First-principles data

When the reaction Si(nPr)Cl3 → SiC3H7* + Cl* + Cl* + Cl* (Si(nPr)Cl3 = trichloro(propyl)silane) on clean W(110) (1.13 nm² cell, gas at 10 Pa) is calculated with transition-state theory on rev-vdW-DF2//r²SCAN+rVV10 (remark: this method missed its lab check on sticking probabilities; a higher saddle may lie on the way; an approximate top, which may be no true saddle; with estimated vibrations), the Arrhenius activation energy of the reaction from the adsorbed state (250 °C) is 0.21 eV, the log10 of the rate constant of the reaction from the adsorbed state in s⁻¹ (250 °C) is 10.2, the log10 of the reverse rate constant in s⁻¹ (250 °C) is -30.7 and the log10 of the reaction probability per collision (250 °C) is -0.5.
We ran transition-state theory on rev-vdW-DF2//r²SCAN+rVV10 on the reaction Ru(tmm)(CO)3 → Ru(tmm)(CO)2* + CO (Ru(tmm)(CO)3 = tricarbonyl(trimethylenemethane)ruthenium) on hydroxylated monoclinic ZrO2(-111), with 4.5 bridging OH per nm² (1.33 nm² cell, gas at 10 Pa) (remark: this method missed its lab check on sticking probabilities) and found that its Arrhenius activation energy of the reaction from the adsorbed state (250 °C) is 1.49 eV, its log10 of the rate constant of the reaction from the adsorbed state in s⁻¹ (250 °C) is -1.6, its log10 of the reverse rate constant in s⁻¹ (250 °C) is 10.1 and its log10 of the reaction probability per collision (250 °C) is -14.5.
We ran transition-state theory on HSE06-D3(BJ)//r²SCAN+rVV10 on the reaction O-H* + Hf(NO3)4 → O-Hf(NO3)3* + HNO3 on a-MoO$_{3}$ with 4.1 OH/nm² (Mo native oxide model) (1.46 nm² cell, gas at 10 Pa) (remark: r2SCAN+rVV10 missed its lab check on sticking probabilities; one patch of a glass that a learned potential made) and found that its Arrhenius activation energy of the reaction from the adsorbed state (250 °C) is 0.43 eV, its log10 of the rate constant of the reaction from the adsorbed state in s⁻¹ (250 °C) is 10.0 and its log10 of the reaction probability per collision (250 °C) is -2.7.
When the reaction O-H* + Hf(NEtMe)4 → O-Hf(NEtMe)3* + HNEtMe (Hf(NEtMe)4 = tetrakis(ethylmethylamido)hafnium) at a full inhibitor layer of bis(dimethylamino)dimethylsilane (bound by SiMe2(NMe2)2 + H* → SiC4H12N* + C2H7N; 2.1 per nm²) on a-SiO$_{2}$ with an OH site density of 4.1 sites/nm² (1.45 nm² cell, gas at 10 Pa) is calculated with transition-state theory on r²SCAN+rVV10 (remark: not checked against measurements; from a constrained structure, not a true saddle; one patch of a glass that a learned potential made; the slab has a lower form; with estimated vibrations), the Arrhenius activation energy of the reaction from the adsorbed state (250 °C) is 0.82 eV, the log10 of the prefactor of the reaction from the adsorbed state in s⁻¹ (250 °C) is 8.7, the log10 of the rate constant of the reaction from the adsorbed state in s⁻¹ (250 °C) is 0.8, the log10 of the reverse rate constant in s⁻¹ (250 °C) is 2.2 and the log10 of the reaction probability per collision (250 °C) is -13.1.
We ran transition-state theory on rev-vdW-DF2//r²SCAN+rVV10 on the reaction O-H* + Mo(MeCp)(CO)2(NO) → O-Mo(CO)2(NO)* + MeCpH (Mo(MeCp)(CO)2(NO) = dicarbonyl(methylcyclopentadienyl)(nitrosyl)molybdenum) on Cu$_{2}$O(100) with a bridging OH density of 5.6 nm⁻², as a model of the native oxide on Cu (1.43 nm² cell, gas at 10 Pa) (remark: this method missed its lab check on sticking probabilities) and found that its Arrhenius activation energy of the reaction from the adsorbed state (250 °C) is 1.18 eV, its log10 of the rate constant of the reaction from the adsorbed state in s⁻¹ (250 °C) is 1.0, its log10 of the reverse rate constant in s⁻¹ (250 °C) is 10.0 and its log10 of the reaction probability per collision (250 °C) is -11.2.
When the reaction O-H* + HfI4 → O-HfI3* + HI at a full inhibitor layer of (dimethylamino)trimethylsilane (bound by SiMe3(NMe2) + H* → SiC3H9* + C2H7N; 2.5 per nm²), less one molecule per cell, on amorphous HfO2 with 6.7 OH per nm² (1.19 nm² cell, gas at 10 Pa) is calculated with transition-state theory on r²SCAN+rVV10 (remark: not checked against measurements; a higher saddle may lie on the way; a lower path may exist; from a constrained structure, not a true saddle; one patch of a glass that a learned potential made; the rate leaves out the wait in a deeper state, so may be far too fast; the top may be a constrained point on the way into the layer; with estimated vibrations), the Arrhenius activation energy of the reaction from the adsorbed state (250 °C) is 0.89 eV, the log10 of the prefactor of the reaction from the adsorbed state in s⁻¹ (250 °C) is 13.5, the log10 of the rate constant of the reaction from the adsorbed state in s⁻¹ (250 °C) is 4.9, the log10 of the reverse rate constant in s⁻¹ (250 °C) is -2.3 and the log10 of the reaction probability per collision (250 °C) is -1.6.
We ran transition-state theory on r²SCAN+rVV10 on the reaction Hf(NMe2)4 → C8H23HfN4* + H* (by C-H scission; Hf(NMe2)4 = tetrakis(dimethylamido)hafnium) at a full inhibitor layer of 1-octanethiol (bound by OctSH → C8H17S* + ½ H2; 6.1 per nm²), less one molecule per cell, on bare Cu(111) (1.48 nm² cell, gas at 10 Pa) (remark: not checked against measurements; from a constrained structure, not a true saddle; with estimated vibrations) and found that its Arrhenius activation energy of the reaction from the adsorbed state (250 °C) is 4.45 eV, its log10 of the prefactor of the reaction from the adsorbed state in s⁻¹ (250 °C) is 9.9, its log10 of the rate constant of the reaction from the adsorbed state in s⁻¹ (250 °C) is -32.9 and its log10 of the reaction probability per collision (250 °C) is -47.3.
We ran transition-state theory on HSE06-D3(BJ)//r²SCAN+rVV10 on the reaction O-H* + MoCl5 → O-MoCl4* + HCl at a full inhibitor layer of pyrrole (bound by pyrrole + OH* → C4H4N* + H2O; 2.7 per nm²), less one molecule per cell, on amorphous Al2O3 with 7.2 OH per nm² (1.11 nm² cell, gas at 10 Pa) (remark: not checked against measurements; an unconfirmed saddle; its electronic state is in doubt; one patch of a glass that a learned potential made; the slab has a lower form; with estimated vibrations) and found that its Arrhenius activation energy of the reaction from the adsorbed state (400 °C) is 0.75 eV, its log10 of the rate constant of the reaction from the adsorbed state in s⁻¹ (400 °C) is 7.6 and its log10 of the reverse rate constant in s⁻¹ (400 °C) is 11.7.
We ran transition-state theory on r²SCAN+rVV10 on the reaction [CH3O3S]* + Mo(CO)6 → [CH3O3S]Mo(CO)5* + CO at a full inhibitor layer of methanesulfonic acid (bound by MeSO3H + NH2* → CH3SO3* + NH3; 3.4 per nm²), less one molecule per cell, on amorphous Si$_{3}$N$_{4}$ surface with 4.3 NH$_{2}$ nm⁻² and 4.3 NH nm⁻² (1.16 nm² cell, gas at 10 Pa) (remark: not checked against measurements; its edge-sharing tetrahedra may be unusually reactive; one patch of a glass that a learned potential made; the slab has a lower form; with estimated vibrations) and found that its Arrhenius activation energy of the reaction from the adsorbed state (250 °C) is 1.59 eV, its log10 of the prefactor of the reaction from the adsorbed state in s⁻¹ (250 °C) is 12.8, its log10 of the rate constant of the reaction from the adsorbed state in s⁻¹ (250 °C) is -2.5, its log10 of the reverse rate constant in s⁻¹ (250 °C) is 10.2 and its log10 of the reaction probability per collision (250 °C) is -13.3.
When the reaction Ru(tmm)(CO)3 → Ru(tmm)(CO)2* + CO (Ru(tmm)(CO)3 = tricarbonyl(trimethylenemethane)ruthenium) at a full inhibitor layer of (dimethylamino)trimethylsilane (bound by SiMe3(NMe2) + H* → SiC3H9* + C2H7N; 2.5 per nm²) on amorphous Si2N2O with 1.7 NH2, 3.4 OH and 3.4 NH per nm² (1.18 nm² cell, gas at 10 Pa) is calculated with transition-state theory on HSE06-D3(BJ)//r²SCAN+rVV10 (remark: not checked against measurements; a spectator ligand has slipped on or left its metal; from a constrained structure, not a true saddle; its edge-sharing tetrahedra may be unusually reactive; one patch of a glass that a learned potential made; the slab has a lower form; with estimated vibrations), the Arrhenius activation energy of the reaction from the adsorbed state (250 °C) is 2.75 eV, the log10 of the rate constant of the reaction from the adsorbed state in s⁻¹ (250 °C) is -12.8, the log10 of the reverse rate constant in s⁻¹ (250 °C) is 10.6 and the log10 of the reaction probability per collision (250 °C) is -26.9.
We ran transition-state theory on r²SCAN+rVV10 on the reaction O-H* + MoCl5 → O-MoCl4* + HCl on TiN(111), with a full layer of O in the places of the next N, and H on one O in three (0.93 nm² cell, gas at 10 Pa) (remark: this method missed its lab check on sticking probabilities; includes a rearrangement of the surface; the saddle may be that of another motion) and found that its Arrhenius activation energy of the reaction from the adsorbed state (250 °C) is 0.95 eV, its log10 of the prefactor of the reaction from the adsorbed state in s⁻¹ (250 °C) is 14.1 and its log10 of the rate constant of the reaction from the adsorbed state in s⁻¹ (250 °C) is 4.9.
When the reaction Ru(tmm)(CO)3 → Ru(tmm)(CO)2* + CO* (Ru(tmm)(CO)3 = tricarbonyl(trimethylenemethane)ruthenium) at a full inhibitor layer of butanethiol (bound by BuSH → C4H9S* + ½ H2; 5.7 per nm²) on clean Ru(0001) (1.57 nm² cell, gas at 10 Pa) is calculated with transition-state theory on rev-vdW-DF2//r²SCAN+rVV10 (remark: not checked against measurements; from a constrained structure, not a true saddle; the inhibitors move aside, over an unknown barrier; the top may be a constrained point on the way into the layer; with estimated vibrations), the Arrhenius activation energy of the reaction from the adsorbed state (250 °C) is 4.65 eV, the log10 of the rate constant of the reaction from the adsorbed state in s⁻¹ (250 °C) is -32.4 and the log10 of the reaction probability per collision (250 °C) is -48.0.